Within r2SCAN, Y4PdGa (C2/c) is found to have a mean Bader charge (Y) of 1.18 e, a mean Bader charge (Pd) of -2.20 e and a mean Bader charge (Ga) of -2.52 e.
Nd2MgNi2 (P4/mbm) was studied in r2SCAN, where its resistivity times mean free path along worst axis equals 21.2 ×10⁻¹⁶ Ω m².
NbRh3Al2 (P4/mmm) was studied in r2SCAN, where its quadrupole coupling size (Al) equals 0.715 MHz and its highest NQR line (Al) equals 0.214 MHz.
Within r2SCAN, L12-ordered Pt3Cu is found to have an interband ε2 (0.5 eV) of 102, an interband ε2 (0.75 eV) of 100, an interband ε2 (1 eV) of 62, an interband ε2 (1.25 eV) of 34, an interband ε2 (1.5 eV) of 26 and an interband ε2 (2 eV) of 23.